{"formula": "TaIr8", "sg": "I4/mmm, tetragonal", "xc": "DFT (r2SCAN)", "bulk modulus [GPa]": 359}